Na5AgCl6 (C2/m) by DFT-r2SCAN → electron mass (at 2° from [101]) 0.43 m_e, electron mass (across that direction) 0.46 m_e
TcCsH₂F₈ (P1̄, triclinic) by DFT-r2SCAN → electron mass (at 7° from a) 42 m_e
TiCrCa₂O₆ (P2₁/c, monoclinic) by r²SCAN+U → electron mass (at 4° from c) 7.3 m_e, electron mass (along b) 16 m_e, electron mass (at 4° from the normal to the bc plane) 32 m_e
Cs₂Se₂O₅ (Cm, monoclinic) by r²SCAN+rVV10 → electron mass (at 19° from [101]) 1.2 m_e, electron mass (at 17° from [10−1]) 3.1 m_e, electron mass (along b) 41 m_e